the gas-phase dissociative ionization e⁻ + GeH2MeCl → GeHMeCl + H⁺ + 2 e⁻ was studied in B2GP-PLYP-D3(BJ)//ωB97X-D3(BJ) (remark: not checked against measurements), where its thermodynamic threshold energy at 0 K equals 17.04 eV.
The V_N–C complex in ZrN (space group Fm-3m) (nearest neighbors of C: 6 Zr) was studied in RPBE on rescaled r²SCAN geometries (remark: not checked against measurements), where its E_b of interstitial C to the vacancy (no ZPE, E_b > 0 for attraction) equals 5.55 eV and its zero-point-corrected vacancy binding energy E_bind of interstitial C (ZPE from r2SCAN, positive when binding is favorable) equals 5.55 eV.
Within transition-state theory on rev-vdW-DF2//r²SCAN+rVV10, the reaction [C4H9S]* + MoO2Cl2 → Cl* + [C4H9S]MoO2Cl at a full inhibitor layer of butanethiol (bound by BuSH → C4H9S* + H*; 0.7 per nm²) on dried a-SiO2 with strained, exposed Si sites and 1.4 free OH/nm² (supercell area 1.45 nm², p_gas = 10 Pa) (remark: not checked against measurements; one patch of a glass that a learned potential made; the slab has a lower form; with estimated vibrations) is found to have a k_B T² d ln k/dT for the reaction from the adsorbed state at 400 °C of 0.93 eV, a log10 of the surface reaction rate constant relative to the adsorbed state, k in s⁻¹, T = 400 °C of 4.8, a log10 of the reverse rate constant in s⁻¹ at 400 °C of 5.9 and a log10 γ (γ = reaction probability per collision) at 400 °C of -8.7.
the gas-phase dissociative ionization e⁻ + GaMe2Ph → GaMe2 + Ph⁺ + 2 e⁻ was studied in r²SCAN-D4//ωB97X-D3(BJ) (remark: not checked against measurements), where its thermodynamic threshold energy at 0 K equals 11.70 eV.
Within HSE06 on r²SCAN+rVV10 geometries, rutile-phase TiO2 (I-4 phase under (001) epitaxial strain to match MoO2) (remark: not checked against measurements) is found to have a calculated energy gap of 3.84 eV.
Within optB88-vdW//rev-vdW-DF2, decomposition of adsorbed Si2H6 to 2 SiH3* on tetragonal MoSi2(112) terminated by Si (remark: the same calculation in rev-vdW-DF2 missed its lab check; DFT didn't follow the whole path) is found to have a forward barrier E_a,fwd, referenced to the adsorbed reactant of 0.67 eV and a transition-state level on the energy profile, with the gas-phase reactant as zero of 0.20 eV.
gaseous SiMe2(tBu) (name: (tert-butyl)dimethylsilicon) was studied in binary-encounter-Bethe (BEB) theory on Hartree-Fock orbitals with an ωB97M-V threshold (remark: not checked against measurements), where its electron-impact total ionization cross section (TICS) at 50 eV equals 19.1 Å², its electron-impact total ionization cross section (TICS) at 70 eV equals 20.1 Å², its electron-impact total ionization cross section (TICS) at 100 eV equals 19.3 Å², its electron-impact total ionization cross section (TICS) at 200 eV equals 15.0 Å², its electron-impact total ionization cross section (TICS) at 500 eV equals 8.66 Å² and its electron-impact total ionization cross section (TICS) at 1000 eV equals 5.21 Å².
An O atom (neighbours Ga at 1.87 Å (which has 4 O), In at 2.11 Å (4 O), In at 2.15 Å (5 O); 2.5 Å from the defect) at an O vacancy (charge 0; the missing O was bonded to 3 In; nearest metals In at 1.8 Å, In at 2.3 Å, In at 2.3 Å, In at 3.1 Å and In at 3.6 Å) in In-Ga-Zn oxide (amorphous, 10:1:1 metal atomic ratio) (spectral broadening 1 eV, measured ZnO peak used as the energy calibration standard) was studied in LAK with a full core hole on r²SCAN geometries (remark: not checked against measurements; a learned potential made the glass; it may ionize in a larger cell), where its O K-edge XANES peak height (absolute cross section, peak 1 of 3) equals 0.91 Mb, its O K-edge XAS intensity at the top of peak 2 of 3 (as a cross section) equals 0.88 Mb and its photoabsorption cross-section σ at the 3rd of 3 O K-edge peaks equals 0.34 Mb.
Within r²SCAN+rVV10, initially bare cubic TaN(100), after replacing 10.4 N per nm² by O (0.77 nm² cell) (remark: a rebuilt layer, which a real surface needn't reach; the starting surface has a lower form) is found to have an electronic work function of 5.17 eV and a modification-induced work function change, ΔΦ of 2.04 eV.
co-substituted antipolar Pbca-ZrO2 with La at a cation fraction of 12.5% and F at an anion fraction of 6.25% (no applied stress, one SQS realization with cell contents Zr28La4O60F4) was studied in r²SCAN (remark: not checked against measurements), where its shortest edge length of the pseudo-cubic unit cell equals 5.143 angstrom, its intermediate pseudo-cubic cell parameter equals 5.201 angstrom and its longest pseudocubic lattice parameter equals 5.330 angstrom.
Within r²SCAN+rVV10, the etch step F2(g) → F (on a further Si) + F (on the site's own Si and its neighbour Ge), with the surface's Si-Ge parted (the first reaction of F2 near the Si-Si back bond of (*Ge)(*GeF)(*Si)SiF) on Si0.5Ge0.5(100)-2×1 with one F saturating the dangling bond of each dimer atom (at a site with one Si that starts bonded to F at 1.59, Si at 2.35, Ge at 2.39 and Ge at 2.47 Å, 1.22 nm² cell) (remark: one random arrangement of the alloy) is found to have a zero-point contribution to the adsorption energy of the reactant of 0.03 eV and a zero-point energy difference, product minus isolated reactants of 0.06 eV.
aqueous [MoCl2(OH)4]²⁻ (octahedral, triplet) was studied in B3LYP-D4/C-PCM with no outer waters, where its highest vibrational wavenumber in the harmonic approximation equals 3770 cm⁻¹.
A Zn atom (bonded to 4 O; 2.60 Å from the defect) at an O vacancy (charge +2; the missing O was bonded to 4 Zn; nearest metals Zn at 1.9 Å, Zn at 2.3 Å, Zn at 2.3 Å, Zn at 2.6 Å and Zn at 3.1 Å) in amorphous In-Zn oxide (In:Zn = 1:5) was studied in r²SCAN (remark: such values missed their lab check; a learned potential made the glass), where its ⁶⁷Zn quadrupolar coupling constant C_Q equals -19.3 MHz and its η_Q equals 0.69.
The reaction aniline → NHPh* + H* (by N-H scission, opening one of the surface's Si-Si bonds) on Si(100)-(2×1) surface with one NH2 and one H per dimer and all NH2 groups aligned on one side of the row (supercell area of 1.18 nm²) was studied in r²SCAN+rVV10 (remark: the saddle covers only part of the step), where its H–Si separation at the saddle point for the bond that forms equals 2.34 angstrom, its N–Si separation at the saddle point for the bond that forms equals 1.98 angstrom, its d_TS(N–H) of the bond cleaved in the reaction equals 1.04 angstrom, its interatomic Si–Si distance at the TS for a bond that breaks equals 3.28 angstrom, its minimum possible magnitude of the transition state's imaginary frequency equals 119 cm⁻¹ and its zero-point correction to the TS energy referenced to the separated reactants equals 0.04 eV.
Within r²SCAN+rVV10, SrTiO3 (perovskite) ((001) film clamped to the lattice of SrMoO3, space group Ima2, pseudocubic axes a ≤ b) (remark: not checked against measurements) is found to have a cell length a of 3.961 angstrom, a b of 3.961 angstrom, a c lattice parameter of 3.852 angstrom, a volume per formula unit of 60.43 Å3 and an average bond angle at the anions bridging octahedra of 170.2 deg.
Within r²SCAN, a Mg atom occupying a Hf lattice site (Mg_Hf) in monoclinic HfO2 (charge 0, atom: Mg with 7 O at 2.03 to 2.33 Å, part of the defect) is found to have a QTAIM atomic charge of Mg in the ground state of 1.71 e.
Within HSE06, an H2O impurity (one molecule, intact or as two OH) in amorphous 2:3:1 In-Ga-Zn oxide (at a site beside a void where it rests at charge 0 as two hydroxyls, with O bonded to Ga at 1.85 Å, Ga at 2.09 Å, and O bonded to Ga at 1.91 Å, Zn at 2.09 Å, Fermi level at the conduction band minimum, against water vapour) (remark: a learned potential made the glass; not checked against measurements, and a related check on crystals missed; without dispersion; one site in one model) is found to have a formation energy of the defect in the 0 charge state of -0.55 eV.
Within RPBE//r²SCAN+rVV10, the etch step *CuBr + *Br → CuBr2(g) (the Cu is an adatom, and takes Br from the terrace) on Cu(100) with its terrace covered by 1.0 Br per nm² (cell area 1.01 nm²) (remark: not checked against measurements; a higher saddle may lie on the way; the open-shell product is less sure) is found to have an overall barrier including desorption (largest rise from any state to a later one) of 2.13 eV.
the gas-phase dissociative ionization e⁻ + iPr-fmd → (CH3)2CHNCH + NiPr⁺ (rearranged) + 2 e⁻ (parent molecule: the neutral radical of the N,N'-diisopropylformamidinato ligand) was studied in r²SCAN-D4//ωB97X-D3(BJ) (remark: not checked against measurements), where its thermodynamic threshold energy at 0 K equals 9.89 eV.
Within r²SCAN molecular dynamics, a recoiling N atom in Si3N4 (β-Si3N4 structure, off the threefold axes, bonded to 3 Si, 182-atom cell at 0 K, kicked about 3° off [0001], 34° from pointing at a bonded neighbour, on a line that passes 0.1 Å from the N atom 2.9 Å ahead, one trajectory after a recoil of 20.6 eV) is found to have a time at which the potential energy reaches its maximum of 40.1 fs, a PKA displacement at the potential energy maximum of 1.75 angstrom, a N–N distance of closest approach in the simulation cell of 1.34 angstrom, a d_min(N–Si) reached in the cell of 1.28 angstrom and a Si–Si distance of closest approach in the simulation cell of 2.30 angstrom.
The step along [011] on the Al-ended (100) surface of NiAl (space group Pm-3m) (unreconstructed, one layer high, from the vicinal (6 -1 1) surface with terraces 12.2 Å wide, lowest-energy edge termination in PBEsol at midway chemical potentials, whose least coordinated atom is Al with 7 neighbours, with 1 fewer Al atom per period than the crystal and its terraces would have) was studied in PBEsol (remark: the same calculation in r2SCAN+rVV10 missed its lab check), where its formation energy per step period at the center of the chemical potential range bounded by the pure elements equals 369 meV, its E_step per unit length (μ midway between the pure-element limits) equals 91.2 meV/Å, its step energy per repeat unit under Ni-rich conditions (Δμ_Ni = 0 relative to elemental Ni) equals -310 meV and its step energy per repeat unit under Al-rich conditions (Δμ_Al = 0 relative to elemental Al) equals 1049 meV.
Hf0.5Zr0.5O2, polar orthorhombic phase (Pca21) (biaxially strained (-1%) (111) film, single Hf16Zr16O64 SQS, coherent polarization reversal through the tetragonal structure) was studied in r²SCAN+rVV10, where its saddle-point volume per cation site equals 33.32 Å3 and its calculated energy gap (at the transition state) equals 4.91 eV.
Within LDA, parallel-stacked bilayer MoSe2 along the AbA BcB → AbA CaC sliding path (layers pressed together at 2 GPa, registry given from bottom to top, anions as capital letters) (remark: not checked against measurements) is found to have a lattice constant a (taken from the isolated layer and kept fixed) of 3.244 angstrom, a change in the electrostatic potential rise from the vacuum below to the vacuum above of 192.0 mV, a switchable P_2D (half the absolute change in vertical dipole per area) of 0.850 pC/m, an interlayer sliding barrier of 35.85 meV per unit cell, an interlayer slip barrier per unit interface area of 3.934 meV/Å² and a max. interlayer shear stress of 1065 MPa.
the gas-phase dissociative electron attachment e⁻ + AlMe2(NH3) → AlMe(NH3) + CH3⁻ was studied in r²SCAN-D4//ωB97X-D3(BJ) (remark: not checked against measurements), where its thermodynamic threshold energy at 0 K equals 2.53 eV.
Within r²SCAN, Hf_Ir at the (111) intrinsic stacking fault in Ir (space group Fm-3m) is found to have a hafnium Bader net charge at the nearest site to the fault plane of 1.84 e, a nearest-neighbor distance of Hf on the site nearest the fault plane of 2.734 angstrom, a Bader charge of Hf far from the fault of 1.84 e, a shortest interatomic distance to Hf at a site far from the fault of 2.733 angstrom and a relaxation volume at a bulk-like site far from the fault plane of 4.6 Å3.
TiI3 on a C54 TiSi2(131) surface terminated by both Si and Ti atoms (indexed with a < b < c) was studied in detailed balance with unit sticking on rev-vdW-DF2 (remark: this method missed its lab check on binding energies), where its log10(k_d/s⁻¹) for desorption at 200 °C equals -30.2, its log10(k_d/s⁻¹) for desorption at 300 °C equals -21.8 and its log10(k_d/s⁻¹) for desorption at 400 °C equals -15.9.
Within r²SCAN, a Ga atom (bonded to 4 O; 3.80 Å from the defect) at an O vacancy holding one H (charge +1; as H on metal; the missing O was bonded to 3 In; nearest metals In at 2.1 Å, In at 2.1 Å, In at 2.2 Å, Zn at 2.9 Å and Ga at 3.4 Å) in a-InGaZnO4 model prepared by cooling at 3 K/ps (remark: not checked against measurements; a learned potential made the glass; without the cell's charged background, about 0.2 eV higher per unit of positive charge; with the core hole its sign may differ) is found to have an initial-state Ga 1s binding energy relative to the average for gallium in the defect-free film of -0.01 eV and a Ga 1s binding energy shift in the initial-state approximation, relative to the same atom without the defect of 0.17 eV.
Within LDA, ZrO2 in the polar orthorhombic Pca2_1 structure with La replacing 3.12% and Ga replacing 3.12% of the cations, charge-balanced by vacancies on 1.56% of the O sites (stress-free boundary conditions, one quasirandom Zr30LaGaO63 simulation cell, whole-cell polarization switching that swaps polar and spacer layers) (remark: not checked against measurements) is found to have a ΔE_sw (switching barrier) of 31.4 meV per formula unit, an energy offset of the reversed-polarization state from the starting state, without dopant migration of 19.6 meV per formula unit and a P_sp (half the switching charge along c) of 50.0 μC/cm2.
Within PBEsol, a TiN(001)/amorphous SiO2/TiN(001) structure with its oxygen content raised by 1.7 atoms per nm² (interface number 2) (remark: one small model of the interface; the same calculation in HSE06 failed its lab check) is found to have a Φ_Bn = E_C(oxide) − E_F(metal) of 2.30 eV.
Within rev-vdW-DF2, the bond scission of adsorbed CH2C(O)CHC(C)O that gives CH2C(O)CHCC* and O* on ruthenium (10-11) (remark: this method missed its lab check) is found to have a forward barrier E_a,fwd, referenced to the adsorbed reactant of 0.97 eV.
Within r²SCAN+rVV10//rev-vdW-DF2, the bond scission of adsorbed SiBr2N(CH3)2 that gives N(CH3)2* and SiBr2* on the Si-terminated (10-12) surface of TaSi2 (remark: not checked against measurements) is found to have an energy of reaction with all species adsorbed separately of 0.29 eV.
Within PBEsol, CaCd2 (space group P63/mmc) (r2SCAN structure) is found to have an average carrier speed at the Fermi level of 6.63 ×10⁵ m/s.